First-principles data

compound & system & functional & remark & result \\
\hline
baddeleyite-type HfO2 & interstitial W (W_i), charge +1, spin 1/2, about C1 symmetry, nucleus: O with 4 Hf at 2.13 to 2.35 Å, 2.85 Å from the atom with the most spin & HSE06 & - & ¹⁷O hyperfine coupling (A_xx + A_yy + A_zz)/3 -30.6 MHz; electron–nuclear dipolar coupling constant T for ¹⁷O (A∥ = A_iso + 2T) -6.57 MHz; ¹⁷O NQCC 0.60 MHz; η_Q 0.78; N↑ − N↓ in the atom's Voronoi cell 0.059 electrons; site-projected net spin of s character (PAW sphere) 0.004 electrons \\
α-quartz SiO2 & complex formed by interstitial F and interstitial H (F_i–H_i), charge +1, spin 1/2, about C1 symmetry, nucleus: O with 2 Si at 1.62 Å, 2.86 Å from the atom with the most spin & DD-PBE0 on HSE06 geometries & HSE06, which gave the structure, may spread the hole too far & ¹⁷O hyperfine coupling (A_xx + A_yy + A_zz)/3 -4.17 MHz; electron–nuclear dipolar coupling constant T for ¹⁷O (A∥ = A_iso + 2T) -2.13 MHz; ¹⁷O NQCC -5.50 MHz; N↑ − N↓ in the atom's Voronoi cell 0.010 electrons \\